Within PBEsol, Y4Pd3Ga16 (P4/mmm, no. 123) (wavelength: 633, thickness: 10) is found to have an average C_abs/V of a small sphere in water (λ = 400–700 nm) of 10.5 μm² per μm³, an average C_abs/V of a small sphere in water (λ = 700–1350 nm) of 3.13 μm² per μm³ and a mean imaginary relative permittivity ε″ due to interband transitions in the 800–2500 nm range of 46.4.
Within r2SCAN, LaCo5Ge3 (Cmcm, no. 63) is found to have an average C_abs/V of a small sphere in water (λ = 400–700 nm) of 17.0 μm² per μm³.
Within r2SCAN, MnRh (Pm-3m, no. 221) is found to have an average C_abs/V of a small sphere in water (λ = 400–700 nm) of 12.7 μm² per μm³.
Sb10Te3 (R-3m, no. 166) was studied in r2SCAN, where its average C_abs/V of a small sphere in water (λ = 400–700 nm) equals 7.4 μm² per μm³.
Within r2SCAN, Bi4Ir6O19 (I23, no. 197) is found to have an average C_abs/V of a small sphere in water (λ = 400–700 nm) of 8.3 μm² per μm³.
Within r2SCAN+rVV10, Cu2ZnGeTe3Se (Cm, no. 8) is found to have an average C_abs/V of a small sphere in water (λ = 400–700 nm) of 7.6 μm² per μm³.
Within PBEsol, SrNi2Ir3 (P6/mmm) (wavelength: 633, thickness: 10) is found to have an average C_abs/V of a small sphere in water (λ = 400–700 nm) of 10.0 μm² per μm³, an average C_abs/V of a small sphere in water (λ = 700–1350 nm) of 3.2 μm² per μm³ and a mean imaginary relative permittivity ε″ due to interband transitions in the 800–2500 nm range of 59.2.